Computed values

* Pt5InSi (space group P4/mmm): r2SCAN volume 16 Å3/atom
* Ca2BiCl (space group R-3m): r2SCAN+rVV10 volumetric mass density 4.46 g/cm3, E_compound − E_competing phases 156 meV/atom, cohesive energy 3.68 eV atom⁻¹